PdAgZn2 [Fm-3m], (110) surface, 6.5 Å film; r2SCAN+D3(BJ); surface energy per unit area 1.49 J/m²
ScZr2Bi [Cmcm], (001) slab, 8.5 Å film; HSE (remark: doubtful: it includes the strain energy of another functional's geometry); surface energy per unit area 1.43 J/m²
Hf2AlC MAX phase [P63/mmc], (10-10) slab, 11.2 Å film; GGA-PBEsol; surface energy per unit area 2.64 J/m²
Co2Si [Pnma], (110) surface, 5.8 Å film; HSE (remark: doubtful: it includes the strain energy of another functional's geometry); surface energy per unit area 1.46 J/m²
CdHgZn2Te4 [Cm], (010) surface, 11.1 Å film; PBEsol+D3(BJ) (remark: doubtful: it includes the strain energy of another functional's geometry); surface energy per unit area 0.47 J/m²
SrPd2P4 [I4/mmm], (100) slab, 13.8 Å film; GGA-PBEsol; surface energy per unit area 0.67 J/m²
MoInO4 [Cmmm], (010) slab, 13.6 Å film; rVV10 (remark: doubtful: it includes the strain energy of another functional's geometry); surface energy per unit area 0.82 J/m²
ordered InSe0.5S0.5 [P2/m], (100) slab, 13.9 Å film; optPBE-vdW (remark: doubtful: it includes the strain energy of another functional's geometry); surface energy per unit area 0.69 J/m²
PtPd8Zn2 [C2/m], (100) slab, 6.7 Å film; r²SCAN; surface energy per unit area 1.83 J/m²
Ba2ZnAsSb [P21/m], (100) surface, 14.9 Å film; MACE-MPA-0 (machine-learned potential); surface energy per unit area 0.25 J/m²
TiNbNi2Zn2 [P-3m1], (10-10) slab, 14.7 Å film; HSE (remark: doubtful: it includes the strain energy of another functional's geometry); surface energy per unit area 2.37 J/m²
Y2Ni2Ga [Immm], (010) slab, 5.3 Å film; r2SCAN+rVV10; surface energy per unit area 1.59 J/m²
PtCu2Al2 [P3m1], (11-20) slab, 4.1 Å film; HSE (remark: doubtful: it includes the strain energy of another functional's geometry); surface energy per unit area 1.38 J/m²
Sr4PbSe5 [I4/m], (100) surface, 9.8 Å film; PBEsol+D3 (remark: doubtful: it includes the strain energy of another functional's geometry); surface energy per unit area 0.72 J/m²
NbSiC2 [Pmn21], (100) slab, 4.8 Å film; HSE (remark: doubtful: it includes the strain energy of another functional's geometry); surface energy per unit area 1.92 J/m²
Na2CdTiO4 [I-4], (100) slab, 7.6 Å film; MACE-MPA-0 (machine-learned potential); surface energy per unit area 0.93 J/m²